First-principles data

compound & space group & functional & electron-phonon resistivity at 300 K [micro-ohm cm] \\
\hline
TiMoH$_4$ & No. 123 & PBEsol & 18.8 \\
Zr$_4$C$_3$O & No. 221 & PBEsol & 19.0 \\
Sr$_2$Pt$_2$Al & No. 71 & PBEsol & 20.2 \\
C15 Laves phase BaPd2 & Fd-3m & r2SCAN & 37.2 \\